Computed values

compound & symmetry & case & functional & energy relative to the unstrained cell [meV/atom] & mean in-plane stress, positive in tension [GPa] \\
\hline
Sn4GeTe5 & I4 & +3% biaxial strain in the (001) plane, other dimensions held & PET-OMAD-S (machine-learned potential) & 19.21 & 3.182 \\